DFT (r2SCAN) predicts that a Ge dangling bond (backed by two Ge and one Si) with added Cl near the interface of SiO2 on relaxed Si0.25Ge0.75(001) (depth in Si<sub>0.25</sub>Ge<sub>0.75</sub> = 0.5 Å, relative to interface 2) (remark: one site in one model; shallow levels aren't counted; a lower structure may be missing) has an equilibrium defect charge state across the full band gap of Si<sub>0.25</sub>Ge<sub>0.75</sub> of 0.00 e.